Calculated properties

r²SCAN predicts that KLiHgS₂ [P3m1, #156] has a formation energy of -1.00 eV per atom. r2SCAN+rVV10 gives NbOBr2 [Cm] a formation energy of -1.77 eV per atom. r²SCAN gives Sc₅Tl₃ [I4/mcm, #140] a formation energy of -0.37 eV per atom. r²SCAN gives NiCuSn₂ [Pmma, #51] a formation energy of -0.10 eV per atom. GGA-PBEsol gives SrNi₂As₂ [I4/mmm, #139] a formation energy of -0.70 eV per atom. GGA-PBEsol gives La₃BN [Cmcm, #63] a formation energy of -0.44 eV per atom. r2SCAN+rVV10 gives BaMg4Si2 [P42/mnm] a formation energy of -0.26 eV per atom. r2SCAN+rVV10 predicts that BaPdAs₂ [Cmcm, #63] has a formation energy of -0.94 eV per atom.